formula; system; method; mean N–Ge distance over 3 neighbors of the defect N atom in a 64-site cell with one k-point [Å]; mean P–Ge distance over 3 neighbors of the defect P atom in a 64-site cell with one k-point [Å]; net integrated spin magnetization [μB]
diamond-cubic germanium; defect pair of substitutional phosphorus and substitutional nitrogen (P_Ge–N_Ge), at the measured lattice, charge 0, C3v symmetry; r2SCAN; 1.945; 2.365; 0